Calculated properties

| Crystal | Space group | Case | Theory | Orientationally averaged effective hole mass (harmonic average) [m_0] | E_strained − E_unstrained [meV/atom] | avg. in-plane stress (+ = tension) [GPa] |
|---|---|---|---|---|---|---|
| monoclinic Si2CO6 | C2 | (001) biaxial strain, ε = -0.5% | LDA | 2.774 | 0.391 | -0.815 |